Calculated properties

At the DFT-PBE level, ordered Ta1.5Nb0.5O5 in Pmm2, no. 25 (uniaxially strained by +4.5% along [001]) shows a directional harmonic mean hole mass ⟨1/mh*⟩⁻¹ of 1.936 mₑ, an E_strained − E_unstrained of 18.44 meV/atom and a longitudinal stress in uniaxial tension (+) or compression (−) of 9.246 GPa.
According to DFT-PBEsol, ordered Ba0.5Sr0.5HfO3 in P4/mmm, no. 123 (+2.4% [001] uniaxial strain, lateral dimensions fixed) (remark: doubtful) has a directional harmonic mean hole mass ⟨1/mh*⟩⁻¹ of 1.211 mₑ.
At the DFT-PBEsol level, ordered SnZr0.5Ti0.5O3 in Pmm2, no. 25 (uniaxially strained by +1.5% along [010]) (remark: doubtful) shows a directional harmonic mean hole mass ⟨1/mh*⟩⁻¹ of 0.479 mₑ.
According to revTPSS, ordered CdAl1.5Ga0.5S4 in C2, no. 5 ((010) in-plane biaxial strain of +4.5%) (remark: doubtful) has a directional harmonic mean hole mass ⟨1/mh*⟩⁻¹ of 0.882 mₑ.
According to DFT-PBE, InGa2P3 in Cmc21, no. 36 has a directional harmonic mean hole mass ⟨1/mh*⟩⁻¹ of 0.210 mₑ.
At the DFT-r2SCAN level, Al4Ga3As7 in R3m, no. 160 shows a directional harmonic mean hole mass ⟨1/mh*⟩⁻¹ of 0.200 mₑ.
According to DFT (LDA), TaNbO5 in Pmn21 (+3% biaxial strain in the (001) plane, other dimensions held) has a directional harmonic mean hole mass ⟨1/mh*⟩⁻¹ of 2.239 mₑ and a mean in-plane normal stress in the tension-positive convention of 10.96 GPa.
According to DFT-PBE, ordered Al0.5Ga1.5O3 in R3, no. 146 ((0001) in-plane biaxial strain of +1.5%) has a directional harmonic mean hole mass ⟨1/mh*⟩⁻¹ of 1.623 mₑ, an E_strained − E_unstrained of 5.817 meV/atom and a mean in-plane normal stress in the tension-positive convention of 6.554 GPa.
According to LDA+U, CSiO4 in P21, no. 4 (remark: doubtful) has a directional harmonic mean hole mass ⟨1/mh*⟩⁻¹ of 2.165 mₑ.
According to DFT-r2SCAN, B-Ta2O5 has a directional harmonic mean hole mass ⟨1/mh*⟩⁻¹ of 3.910 mₑ.
According to GFN1-xTB (tight binding), ordered Zr0.25Ti0.75O2 in P2, no. 3 (uniaxially strained by -1.6% along [001]) has a directional harmonic mean hole mass ⟨1/mh*⟩⁻¹ of 1.316 mₑ, an E_strained − E_unstrained of 1.500 meV/atom and a longitudinal stress in uniaxial tension (+) or compression (−) of -3.139 GPa.
At the PBEsol+U level, Ba2SrZr3O9 in Pmm2, no. 25 (remark: doubtful) shows a directional harmonic mean hole mass ⟨1/mh*⟩⁻¹ of 1.346 mₑ.
According to DFT-PBE, CaMgNH in I41md, no. 109 (remark: doubtful) has a directional harmonic mean hole mass ⟨1/mh*⟩⁻¹ of 1.257 mₑ.
At the DFT-PBE level, α-Si3N4 in P31c, no. 159 ((0001) in-plane biaxial strain of +1%) (remark: doubtful) shows a directional harmonic mean hole mass ⟨1/mh*⟩⁻¹ of 1.371 mₑ.
At the LDA (VWN) level, ordered PbS0.5Se0.5 in P4/nmm, no. 129 (remark: doubtful: the gap is so narrow that the bands may be inverted) shows a directional harmonic mean hole mass ⟨1/mh*⟩⁻¹ of 0.114 mₑ.
According to SCAN, 2H-SiC in P63mc (+1.5% shear strain between [1-100] and [0001]) has a directional harmonic mean hole mass ⟨1/mh*⟩⁻¹ of 0.670 mₑ, an E_strained − E_unstrained of 1.246 meV/atom and a stress in shear of 2.480 GPa. Experimentally, unstrained SiC (α, hexagonal, P63mc) has a hole mass of 1 m_e.